{"compound": "amorphous SiO2 with 4.1 OH per nm²", "system": "reaction OH* + BuNH2 → C4H10N* + H2O (BuNH2 = butylamine), 1.45 nm² cell, gas at 10 Pa", "method": "transition-state theory on HSE06-D3(BJ)//r2SCAN+rVV10", "remark": "r2SCAN+rVV10 missed its lab check on sticking probabilities; a lower path may exist; one patch of a glass that a learned potential made; the slab has a lower form", "Arrhenius activation energy for reaction from the adsorbed state (250 °C) [eV]": 1.74, "log10[k(250 °C)/s⁻¹] for the adsorbed precursor state reacting": -4.3, "log10 kr (reverse reaction, kr in s⁻¹) at 250 °C": 8.5, "log10 of the reaction probability at 250 °C": -10.1}
{"compound": "clean Mo(110)", "system": "reaction MoCp2H2 → MoH(C5H5)2* + H* (MoCp2H2 = bis(cyclopentadienyl)dihydridomolybdenum) at a full inhibitor layer of bis(dimethylamino)dimethylsilane (bound by SiMe2(NMe2)2 → SiC6H17N2* + ½ H2; 2.0 per nm²), less one molecule per cell,, in-plane cell area 1.54 nm², pressure of the gas 10 Pa", "method": "transition-state theory on optB88-vdW//r2SCAN+rVV10", "remark": "not checked against measurements; with estimated vibrations", "Arrhenius activation energy for reaction from the adsorbed state (250 °C) [eV]": 0.40, "log10[k(250 °C)/s⁻¹] for the adsorbed precursor state reacting": 9.3, "log10 kr (reverse reaction, kr in s⁻¹) at 250 °C": 5.9, "log10 of the reaction probability at 250 °C": 0.0}
{"compound": "2×1-reconstructed Si(100) with both atoms of each dimer terminated by one H apiece", "system": "reaction Si-H* + BCl3 → Si-Cl* + BHCl2, in-plane cell area 1.18 nm², pressure of the gas 10 Pa", "method": "transition-state theory on HSE06-D3(BJ)//r2SCAN+rVV10", "remark": "r2SCAN+rVV10 missed its lab check on sticking probabilities", "Arrhenius activation energy for reaction from the adsorbed state (250 °C) [eV]": 0.56, "log10[k(250 °C)/s⁻¹] for the adsorbed precursor state reacting": 6.2, "log10 kr (reverse reaction, kr in s⁻¹) at 250 °C": 5.8, "log10 of the reaction probability at 250 °C": -6.8}
{"compound": "a-Si3N4 slab terminated by NH2 (4.3 nm⁻²) and NH (4.3 nm⁻²)", "system": "reaction N-H* + HfCp(NMe2)3 → N-Hf(C5H5)(NMe2)2* + HNMe2 (HfCp(NMe2)3 = (cyclopentadienyl)tris(dimethylamido)hafnium) at a full inhibitor layer of acetic acid (bound by AcOH + NH2* → C2H3O2* + NH3; 4.3 per nm²), less one molecule per cell,, in-plane cell area 1.16 nm², pressure of the gas 10 Pa", "method": "transition-state theory on rev-vdW-DF2//r2SCAN+rVV10", "remark": "not checked against measurements; its edge-sharing tetrahedra may be unusually reactive; one patch of a glass that a learned potential made; the slab has a lower form; with estimated vibrations", "Arrhenius activation energy for reaction from the adsorbed state (250 °C) [eV]": 1.38, "log10[k(250 °C)/s⁻¹] for the adsorbed precursor state reacting": -3.0, "log10 kr (reverse reaction, kr in s⁻¹) at 250 °C": 8.7, "log10 of the reaction probability at 250 °C": -16.2}
{"compound": "clean W(110)", "system": "reaction [C5H7O2]* + HfI4 → I* + [C5H7O2]HfI3* at a full inhibitor layer of acetylacetone (enol) (bound by Hacac → C5H7O2* + ½ H2; 2.7 per nm²), in-plane cell area 1.48 nm², pressure of the gas 10 Pa", "method": "transition-state theory on optB88-vdW//r2SCAN+rVV10", "remark": "not checked against measurements; with estimated vibrations", "Arrhenius activation energy for reaction from the adsorbed state (250 °C) [eV]": 1.55, "log10[k(250 °C)/s⁻¹] for the adsorbed precursor state reacting": -2.8, "log10 kr (reverse reaction, kr in s⁻¹) at 250 °C": 1.0, "lg(rf / s⁻¹) per site, reverse reaction excluded, T = 250 °C": -11.2}
{"compound": "amorphous HfO2 with 6.7 OH per nm²", "system": "reaction AsH3 → AsH2* + H* (with the H going to the surface's O), 1.19 nm² cell, gas at 10 Pa", "method": "transition-state theory on optB88-vdW//r2SCAN+rVV10", "remark": "r2SCAN+rVV10 missed its lab check on sticking probabilities; one patch of a glass that a learned potential made; other bonds change too", "Arrhenius activation energy for reaction from the adsorbed state (250 °C) [eV]": 0.82, "log10[k(250 °C)/s⁻¹] for the adsorbed precursor state reacting": 3.9, "log10 kr (reverse reaction, kr in s⁻¹) at 250 °C": 13.0, "lg(rf / s⁻¹) per site, reverse reaction excluded, T = 250 °C": -2.3}
{"compound": "bare Cu(111)", "system": "reaction H2 → H* + H*, 0.88 nm² cell, gas at 10 Pa", "method": "transition-state theory on r2SCAN+rVV10", "remark": "this method missed its lab check on barriers", "Arrhenius activation energy for reaction from the adsorbed state (250 °C) [eV]": 0.28, "log10 of the pre-exponential factor for the reaction from the adsorbed state in s⁻¹ at 250 °C": 9.6, "log10[k(250 °C)/s⁻¹] for the adsorbed precursor state reacting": 7.0, "log10 kr (reverse reaction, kr in s⁻¹) at 250 °C": 4.0, "log10 of the reaction probability at 250 °C": -4.9}
{"compound": "amorphous Al2O3 with 7.2 OH/nm²", "system": "reaction [C4H12NSi]* + Mo(cht)(CO)3 → [C4H12NSi]Mo(cht)(CO)2* + CO (Mo(cht)(CO)3 = tricarbonyl(cycloheptatriene)molybdenum) at a full inhibitor layer of bis(dimethylamino)dimethylsilane (bound by SiMe2(NMe2)2 + H* → SiC4H12N* + C2H7N; 1.8 per nm²), in-plane cell area 1.11 nm², pressure of the gas 10 Pa", "method": "transition-state theory on rev-vdW-DF2//r2SCAN+rVV10", "remark": "not checked against measurements; a spectator ligand has slipped on or left its metal; an unconfirmed saddle; one patch of a glass that a learned potential made; the slab has a lower form; with estimated vibrations", "Arrhenius activation energy for reaction from the adsorbed state (250 °C) [eV]": 1.87, "log10[k(250 °C)/s⁻¹] for the adsorbed precursor state reacting": -6.2, "log10 kr (reverse reaction, kr in s⁻¹) at 250 °C": 10.0, "log10 of the reaction probability at 250 °C": -19.4}
{"compound": "hydroxylated m-ZrO2(-111) surface (4.5 bridging OH/nm²)", "system": "reaction O-H* + Hf(NMe2)4 → O-Hf(NMe2)3* + HNMe2 (Hf(NMe2)4 = tetrakis(dimethylamido)hafnium) at a full inhibitor layer of (dimethylamino)trimethylsilane (bound by SiMe3(NMe2) + H* → SiC3H9* + C2H7N; 3.0 per nm²), in-plane cell area 1.33 nm², pressure of the gas 10 Pa", "method": "transition-state theory on rev-vdW-DF2//r2SCAN+rVV10", "remark": "not checked against measurements; from a constrained structure, not a true saddle; with estimated vibrations", "Arrhenius activation energy for reaction from the adsorbed state (250 °C) [eV]": 4.06, "log10[k(250 °C)/s⁻¹] for the adsorbed precursor state reacting": -32.1, "log10 of the reaction probability at 250 °C": -46.3}
{"compound": "bare Ru(0001)", "system": "reaction HfCp(NMe2)3 → C11H22HfN3* + H* (by C-H scission; HfCp(NMe2)3 = (cyclopentadienyl)tris(dimethylamido)hafnium) at a full inhibitor layer of bis(dimethylamino)dimethylsilane (bound by SiMe2(NMe2)2 → SiC6H17N2* + ½ H2; 1.9 per nm²), less one molecule per cell,, 1.57 nm² cell, gas at 10 Pa", "method": "transition-state theory on rev-vdW-DF2//r2SCAN+rVV10", "remark": "not checked against measurements; with estimated vibrations", "Arrhenius activation energy for reaction from the adsorbed state (250 °C) [eV]": 0.55, "log10[k(250 °C)/s⁻¹] for the adsorbed precursor state reacting": 7.8, "log10 kr (reverse reaction, kr in s⁻¹) at 250 °C": 5.3, "log10 of the reaction probability at 250 °C": -0.9}
{"compound": "amorphous Ta2O5 with 4.7 OH/nm²", "system": "reaction C3H9OSi* + H2O → C3H10OSi + OH* at a full inhibitor layer of (dimethylamino)trimethylsilane (bound by SiMe3(NMe2) + H* → SiC3H9* + C2H7N; 3.9 per nm²), in-plane cell area 1.27 nm², pressure of the gas 10 Pa", "method": "transition-state theory on rev-vdW-DF2//r2SCAN+rVV10", "remark": "r2SCAN+rVV10 missed its lab check on layers' densities and losses; one patch of a glass that a learned potential made; the slab has a lower form", "Arrhenius activation energy for reaction from the adsorbed state (250 °C) [eV]": 0.72, "log10[k(250 °C)/s⁻¹] for the adsorbed precursor state reacting": 6.4, "log10 kr (reverse reaction, kr in s⁻¹) at 250 °C": 9.1, "−kB d ln k_des/d(1/T) of the gaseous product at 250 °C [eV]": 0.74, "log10 k in s⁻¹ for the product desorption step at 250 °C": 12.5, "log10 of the reaction probability at 250 °C": -4.7}
{"compound": "a-Si2N2O surface with 1.7 NH2 nm⁻², 3.4 OH nm⁻² and 3.4 NH nm⁻²", "system": "reaction Ru(tmm)(CO)3 → Ru(tmm)(CO)2* + CO (Ru(tmm)(CO)3 = tricarbonyl(trimethylenemethane)ruthenium) at a full inhibitor layer of (dimethylamino)trimethylsilane (bound by SiMe3(NMe2) + H* → SiC3H9* + C2H7N; 2.5 per nm²), less one molecule per cell,, in-plane cell area 1.18 nm², pressure of the gas 10 Pa", "method": "transition-state theory on rev-vdW-DF2//r2SCAN+rVV10", "remark": "not checked against measurements; its edge-sharing tetrahedra may be unusually reactive; one patch of a glass that a learned potential made; the slab has a lower form; with estimated vibrations", "Arrhenius activation energy for reaction from the adsorbed state (250 °C) [eV]": 1.88, "log10[k(250 °C)/s⁻¹] for the adsorbed precursor state reacting": -4.4, "log10 kr (reverse reaction, kr in s⁻¹) at 250 °C": 8.2, "−kB d ln k_des/d(1/T) of the gaseous product at 250 °C [eV]": 0.21, "log10 k in s⁻¹ for the product desorption step at 250 °C": 11.4, "log10 of the reaction probability at 250 °C": -18.3}